r2SCAN on HSE06 geometries run on monoclinic ZrO2, cadmium replacing zirconium (Cd_Zr), charge -1, spin 1/2, about C1 symmetry, nucleus: Zr with 7 O at 1.99 to 2.32 Å, 4.71 Å from the atom with the most spin (remark: this charge is never the stable one) finished: CQ(⁹¹Zr) = -18.6 MHz, local spin population from Voronoi analysis = 0.002 electrons
DD-PBE0 on HSE06 geometries run on Hf1 O4 Zr1 [Pc], oxygen-silicon pair (O_i–Si_Hf), polar orthorhombic phase, Hf and Zr in alternate (001) planes, charge +1, spin 1/2, about C1 symmetry, nucleus: Zr with 7 O at 2.03 to 2.31 Å, 2.91 Å from the atom with the most spin (remark: this charge is never the stable one) finished: CQ(⁹¹Zr) = -45.2 MHz, local spin population from Voronoi analysis = 0.002 electrons